First-principles data

Formula & Symmetry & Case & Functional & Relaxation volume (96-site supercell) [Å³] & Bader charge of the interstitial Si atom [e] \\
\hline
Rh$_2$Si & Pnma, #62 & silicon self-interstitial, Si-Rh dumbbell centred on the Rh sublattice, lowest-energy variant found & DFT-r2SCAN & 19.2 & 1.47 \\